crystal  space group  system  theory  remark  result  experiment
Heusler Co2MnGa  Fm-3m  -  DFT (PBEsol)  -  density of states N(E) averaged over approximately E_F ± 0.2 eV 0.588 states/eV per atom; mean Fermi velocity ⟨v_F⟩ 1.911 10⁵ m/s; spin polarization around the Fermi energy 69.58 %; maximum site-projected spin moment 2.628 μB  ordered moment = 3 μB (L21, for Mn)
Nb3Sb  Pm-3n  +1.6% uniaxial strain along [001], other dimensions held  DFT (PBE)  doubtful  density of states N(E) averaged over approximately E_F ± 0.2 eV 0.498 states/eV per atom  -
rhombohedral Bi2RuAlO6  R-3, No. 148  -  DFT (PBEsol)  -  density of states N(E) averaged over approximately E_F ± 0.2 eV 0.441 states/eV per atom; spin polarization around the Fermi energy -86.32 %; maximum site-projected spin moment 0.718 μB  -
TiTa2NbC4  Cmmm  +6.75% shear strain between [100] and [001]  DFT (PBEsol)  -  density of states N(E) averaged over approximately E_F ± 0.2 eV 0.333 states/eV per atom; strain energy 44.84 meV per atom; τ_shear 20.05 GPa  -
rhombohedral Al3B2As3Bi2  R3m, No. 160  at 4 GPa  DFT (PBE)  -  density of states N(E) averaged over approximately E_F ± 0.2 eV 0.111 states/eV per atom  -
face-centered cubic Au  -  -  r2SCAN meta-GGA  -  density of states N(E) averaged over approximately E_F ± 0.2 eV 0.271 states/eV per atom; mean Fermi velocity ⟨v_F⟩ 14.23 10⁵ m/s  -
Ga4S3Te3  Immm  at 4 GPa  r2SCAN meta-GGA  -  density of states N(E) averaged over approximately E_F ± 0.2 eV 0.358 states/eV per atom  -
tetragonal La2TiScO6  P4/mmm, No. 123  -  PW91  -  density of states N(E) averaged over approximately E_F ± 0.2 eV 0.439 states/eV per atom  -